Gd2Ni2In (space group No. 65), (111) face / r²SCAN / work function: 3.5 eV
HgPb4 (space group No. 166), (0001) face / r²SCAN / work function: 3.9 eV
orthorhombic MnNiGe (space group No. 62), (101) face / r²SCAN / work function: 4.3 eV
Ca2Rh3Si5 (space group No. 72), (011) face / r²SCAN / work function: 3.9 eV